| Formula | Symmetry | Method | Result | measured |
|---|---|---|---|---|
| HfNiAuAl | P-3m1 | MACE-MPA-0 (machine-learned potential) | VRH shear modulus G 62.54 GPa; E_Hill 165.5 GPa; single-crystal elastic constant C11 248.7 GPa; single-crystal elastic constant C12 122.8 GPa; single-crystal elastic constant C13 109.7 GPa; single-crystal elastic constant C33 226.1 GPa | - |
| trirutile ZnTa2O6 | - | HSE06 | calculated max. energy gap near EF 4.504 eV; calculated E_LUMO − E_HOMO 4.504 eV | ZnTa2O6 (Pbcn): band gap = 4.36 eV |